First-principles data

compound  symmetry  method  result
Ni2MnF6  P-31m  r2SCAN+U  300 K effective density of valence-band states N<sub>V</sub> 7.9e+20 cm^-3; VB1–VB2 splitting in the spin channel of the VBM 0.00 eV; absolute VBM↑–VBM↓ separation 1.32 eV
BaAu<sub>2</sub>Ga<sub>5</sub>  C2/m, No. 12  r2SCAN  plasma frequency ω<sub>p</sub> 4.64 eV; v<sub>F</sub>,rms 7.78 ×10⁵ m/s; ρλ 18.5 ×10⁻¹⁶ Ω m²; lowest Drude plasma frequency 4.23 eV; plasma frequency along the direction where it is highest 5.01 eV; ρλ along the most favorable axis 16.4 ×10⁻¹⁶ Ω m²